Compound & Case & Method & Formation energy E_f [eV] \\
\hline
demicheleite-(I) (BiSI) & neutral S interstitial, 24-atom cell, from the pure elements & rev-vdW-DF2 & 1.19 \\